DFT results

(100) CaPbB₄C₄ surface (I422), 8.1 Å film by PBE → electron affinity 4.01 eV
Sn$_2$S$_3$Se (Cm), ultrathin sheet, number of layers: 2 by HSE06 → theoretical smallest direct gap 1.766 eV
TiRuGe (P4/nmm), Zn substituting for Ge, 1 in 8 by rev-vdW-DF2 (remark: doubtful: it includes the strain energy of another functional's geometry) → substitution energy 1.13 eV
In$_2$PAs (R3m), (11$\bar{2}$0) face, 8.6 Å thin film by PBE → mean distance to the nearest neighbour 2.583 Å, distance between the film's outermost nuclei 7.173 Å, shortest distance between two atoms 2.549 Å
W$_2$Se$_3$Te (C2/m) by HSE06@PBE → theoretical band gap 1.26 eV
PdPtGe (Pm) by PBEsol → lattice constant a 6.597 Å, lattice constant b 3.554 Å, lattice constant c 6.624 Å, β of the conventional cell 119.6 °
LaLuZr$_2$O$_7$ (Imma) by SevenNet-l3i5 (machine-learned potential) → formation energy -3.43 eV/atom
ScGa$_2$AlO$_6$ (R3), neutral aluminum antisite on the scandium site, relative to the pure elements, supercell of 40 atoms by rev-vdW-DF2 (remark: doubtful: it includes the strain energy of another functional's geometry) → formation energy 1.12 eV
diamond cubic Si (Fd$\bar{3}$m), (001) face, H-capped slab of thickness 13.6 Å by LDA → surface energy relative to the bulk and H2 molecules 0.167 J/m²
Zn$_2$SSe (P3m1), (11$\bar{2}$0) face, 5.8 Å thin film by PBEsol → electron affinity 3.52 eV
CoNiGe$_2$ (Pmc2$_1$), (010) face, 11.7 Å thin film by r2SCAN → work function 4.40 eV
CsLaS2 (R-3m), neutral La vacancy, under +2% of biaxial strain in the (0001) plane (on the ordered crystal's own axes), 28-atom cell by PBE+D3(BJ) → net spin moment of the cell 2.999 μB, largest spin moment on one atom 0.381 μB
TiTaGe$_2$Si$_2$ (F222) by SevenNet-l3i5 (machine-learned potential) → lowest optical phonon at the zone centre (negative if imaginary) 125.5 cm⁻¹
Li$_3$PS$_2$Se$_2$ (P$\bar{4}$2$_1$m), (100) face, 6.2 Å thin film by LDA → ionization potential 5.89 eV
Co$_3$Ni (P4/mmm) by MEAM (force field) → volume 11.0 Å³/atom
InGaAl₂Sb₄ (R3m), (112̄0) surface plane, 4.4 Å film by PBE → ionization potential 4.98 eV
MoTe$_2$ (P2$_1$/m), ultrathin sheet, 1-layer-thick film by LDA (remark: doubtful: it includes the strain energy of another functional's geometry) → formation energy -0.22 eV/atom
alpha-PbO2-type SnO$_2$, (001) face, 5.3 Å thin film by PBE (remark: doubtful: it includes the strain energy of another functional's geometry) → surface energy 1.18 J/m2
chalcopyrite-type ZnGeP$_2$, (110) face, 5.8 Å thin film by PBE → electron affinity 5.07 eV [experimental value: ZnGeP2 (I-42d): electron affinity 3.58 eV]
InGaN2 (P3m1), (11-20) surface, 8.4 Å film by LDA → ionization potential 5.76 eV
InGaBi$_2$ (P4$_2$/nmc), (001) face, 19.7 Å thin film by rSCAN → theoretical band gap 0.00 eV
Cs$_2$NaBr$_3$ (P$\bar{3}$m1), (11$\bar{2}$0) face, 7.1 Å thin film by HSE06@PBE → theoretical smallest direct gap 4.754 eV
Pd16SbPI2 (I-4) by LDA (remark: doubtful: it includes the strain energy of another functional's geometry) → formation energy -0.10 eV/atom
Sr$_3$Ca$_2$O$_5$ (C2/m), (010) face, 3.5 Å thin film by rigid-ion Morse (force field) → surface energy 1.11 J/m2